According to HSE, trippkeite (copper(II) metaarsenite) has a theoretical minimum direct band gap of 3.62 eV. At the r²SCAN+rVV10 level, LiV3O8 [P21/m] shows a theoretical minimum direct band gap of 2.24 eV. At the QSGW with the vertex level, antifluorite potassium sulphide (structure from r2SCAN with the rVV10 vdW correction) shows a theoretical minimum direct band gap of 4.81 eV. Experiment gives Y3Al5O12 (Ia-3d) an optical gap of 6.2 eV (garnet, approximate, ultraviolet absorption). At the BEEF-vdW level, YAG (yttrium aluminum garnet) [Ia-3d] shows a theoretical minimum direct band gap of 4.69 eV.